Calculated properties

We ran rev-vdW-DF2 on an isolated Mg atom adsorbed on Si(111) capped by a full monolayer of CH₃, one per top Si atom (remark: the same calculation in r2SCAN+rVV10 missed its lab check on metal adatoms) and found that its adsorption energy from the free atom, in one structure with a surface group's bond to H opened is 0.305 eV.